DFT results

Within DFT (r2SCAN), Sn at the Σ5 (210)[001] symmetric tilt grain boundary in fcc Rh (substituting on the most compressed Rh site, one solute atom per 0.81 nm²) (remark: this method missed its lab check) is found to have an impurity segregation energy with respect to the substitutional position in bulk Rh (negative = attractive) of -0.13 eV. Si dopant at the coincident-lattice interphase boundary between Rh(111) and body-centred cubic Ta(110) (substituting on the most open Rh site, one solute atom per 0.75 nm², matched at 6:5 surface cells, rotated by 19.5°, Ta strained by -0.4% and -2.4%) was studied in DFT (r2SCAN) (remark: not checked against measurements; an idealized interface, with no sites tried inside the Ta), where its impurity segregation energy with respect to the substitutional position in bulk Rh (negative = attractive) equals 0.30 eV.